Simulation summary

monoclinic HfO2 [P21/c, No. 14], W_{Hf}–O_{i} complex, charge -1, spin 1/2, about C1 symmetry, nucleus: Hf with 7 O at 2.03 to 2.32 Å, 3.4 Å from the atom with the most spin, mean of 2 alike; HSE06 (remark: hardly checked against measurements for such a metal; the isotropic part lacks core polarization); A_iso(¹⁷⁷Hf): 10.8 MHz; ¹⁷⁷Hf dipolar HFC A_dip (A∥ = A_iso + 2A_dip): 0.50 MHz